crystal & symmetry & case & functional & result \\
\hline
Ge3Si & P-4m2 & - & GFN1-xTB (tight binding) & lowest optical phonon at the zone centre (negative if imaginary) 70.06 cm⁻¹ \\
ordered Na$_{0.5}$Li$_{0.5}$TaO$_3$ & R3 & - & DFT (PBEsol) & density 6.745 g/cm³; mean distance to the nearest neighbour 1.986 Å; lattice constant a 5.284 Å; lattice constant c 14.90 Å \\
GeSi$_2$Sb$_4$ & P2$_1$/m & - & DFT (PBEsol) & energy of formation 0.3 eV/atom \\
Sn$_3$Se$_2$Te & P$\bar{3}$m1 & -1.5% biaxial strain in the (0001) plane & SevenNet-0 (machine-learned potential) & lowest optical phonon at the zone centre (negative if imaginary) -52.72 cm⁻¹ \\